CoPt (100)/HgCdTe2 (100) [zincblende (110)] junction; r2SCAN+rVV10 (remark: this method failed a lab check: work of separation); work of separation per unit area: 1.93 J m⁻²
WSe2 (0001) on a Ge2Sb2Te5 (0001) substrate; r2SCAN+rVV10 with HSE06 band edges; valence band offset (WSe2 relative to Ge2Sb2Te5): -0.301 eV; conduction band offset (WSe2 relative to Ge2Sb2Te5): 0.782 eV